Simulation summary

Formula	Symmetry	System	Method	Remark	Result
Ga4AlN4As	R3m	-	r2SCAN	-	DOS within ~0.2 eV of E_F 0.103 states/eV per atom
L12 CrPd3	Pm-3m	-	mBEEF	not the ground state	DOS within ~0.2 eV of E_F 1.329 states/eV per atom; Fermi-surface average of v_F 2.793 10⁵ m/s; degree of spin polarisation around E_F 46.23 %; maximum spin magnetic moment on a single atom 3.462 μB
tetragonal LuZrZnCd	I4/mmm	-	r2SCAN	-	DOS within ~0.2 eV of E_F 0.850 states/eV per atom
tetragonal Sc3Zn2Ga	P4/mmm	-	HSE06	-	DOS within ~0.2 eV of E_F 0.496 states/eV per atom
trigonal MgScTi	P3m1	-	revTPSS	-	DOS within ~0.2 eV of E_F 1.062 states/eV per atom; Fermi-surface average of v_F 1.570 10⁵ m/s
tetragonal Ag2CuRu	I-4m2	-	r2SCAN	-	DOS within ~0.2 eV of E_F 0.662 states/eV per atom; Fermi-surface average of v_F 3.455 10⁵ m/s; degree of spin polarisation around E_F -59.90 %; maximum spin magnetic moment on a single atom 1.829 μB; polarization-averaged intraband plasma energy 5.210 eV; basal-plane Drude plasma energy ħω_p 5.085 eV
tetragonal Mn2FeSn	P4/mmm	-	PBEsol+SOC	-	DOS within ~0.2 eV of E_F 0.813 states/eV per atom; maximum spin magnetic moment on a single atom 2.176 μB; largest orbital moment magnitude on any atom 0.054 μB
CaCu3B	P4mm	-	PBEsol	-	DOS within ~0.2 eV of E_F 0.273 states/eV per atom; shear modulus (VRH average) 36.50 GPa; Young's modulus (Voigt–Reuss–Hill average) 98.69 GPa; C11 212.7 GPa; C12 41.45 GPa; C13 70.20 GPa
orthorhombic ZrAuIn	Cmcm	-	PBEsol	-	DOS within ~0.2 eV of E_F 0.447 states/eV per atom; total energy with respect to the F-43m structure 70.13 meV atom⁻¹
trigonal BaAl2H2	P-3m1	-	HSE06	-	DOS within ~0.2 eV of E_F 0.036 states/eV per atom; shear modulus (VRH average) 38.50 GPa; Young's modulus (Voigt–Reuss–Hill average) 88.47 GPa; C11 117.2 GPa; C12 21.11 GPa; C13 19.19 GPa
FePt2Ni	P4/mmm	-0.75% uniaxial strain along [001]	r²SCAN+rVV10	-	DOS within ~0.2 eV of E_F 0.597 states/eV per atom; Fermi-surface average of v_F 4.280 10⁵ m/s; degree of spin polarisation around E_F -55.28 %; maximum spin magnetic moment on a single atom 3.442 μB
hexagonal ZrNiSi	P6_3mc	-	PBEsol	-	DOS within ~0.2 eV of E_F 0.262 states/eV per atom; shear modulus (VRH average) 97.83 GPa; Young's modulus (Voigt–Reuss–Hill average) 245.8 GPa; C11 300.1 GPa; C12 109.8 GPa; C13 115.9 GPa
Ti2Cu4Ni2B	I4/mmm	-	r2SCAN	-	DOS within ~0.2 eV of E_F 1.053 states/eV per atom
tetragonal CoNiIr4	P4/mmm	-	r2SCAN	-	DOS within ~0.2 eV of E_F 1.095 states/eV per atom; degree of spin polarisation around E_F -1.62 %; maximum spin magnetic moment on a single atom 1.846 μB
TaN	P-62m	+0.8% biaxial strain in the (0001) plane	HSE06	-	DOS within ~0.2 eV of E_F 0.068 states/eV per atom; energy difference ΔE with respect to the unstrained lattice 3.305 meV atom⁻¹; mean in-plane normal stress in the tension-positive convention 5.846 GPa
Y2Fe2CSi2	C2/m	at 3 GPa	LDA	-	DOS within ~0.2 eV of E_F 0.461 states/eV per atom
cubic Hf3Sb	Pm-3m	-	HISS	-	DOS within ~0.2 eV of E_F 0.772 states/eV per atom; Fermi-surface average of v_F 3.336 10⁵ m/s
orthorhombic Ti2NiB2	Cmmm	-	PBEsol	-	DOS within ~0.2 eV of E_F 0.643 states/eV per atom; shear modulus (VRH average) 150.5 GPa; Young's modulus (Voigt–Reuss–Hill average) 367.2 GPa; Poisson's ratio from the Hill-averaged bulk and shear moduli 0.220; polycrystalline longitudinal sound velocity 8.589 km s⁻¹; transverse sound velocity v_t of the polycrystalline aggregate 5.146 km s⁻¹
hexagonal PuCl3	P6_3/m	(0001) biaxial strain, ε = +3%	PBEsol	doubtful	DOS within ~0.2 eV of E_F 2.318 states/eV per atom; degree of spin polarisation around E_F 100 %
tetragonal W3Si4	I4/mmm	shear strain of +3.38% between the [110] and [001] directions	PBEsol	-	DOS within ~0.2 eV of E_F 0.168 states/eV per atom; energy difference ΔE with respect to the unstrained lattice 10.86 meV atom⁻¹; shearing stress (τ) 7.536 GPa
Hf3TaN	Pm-3m	-	r²SCAN+SOC	-	DOS within ~0.2 eV of E_F 0.519 states/eV per atom
tetragonal LaRhSi3	I4mm	-	r²SCAN+rVV10+SOC	-	DOS within ~0.2 eV of E_F 0.335 states/eV per atom
tetragonal CaSc2Au3	P4/mmm	at the lattice parameters of CaY2Au3	rSCAN	-	DOS within ~0.2 eV of E_F 0.722 states/eV per atom
cubic ScAgCuIn	F-43m	-	HISS	-	DOS within ~0.2 eV of E_F 0.282 states/eV per atom; Fermi-surface average of v_F 7.656 10⁵ m/s; shear modulus (VRH average) 40.28 GPa; Young's modulus (Voigt–Reuss–Hill average) 106.2 GPa; C11 120.1 GPa; C12 86.26 GPa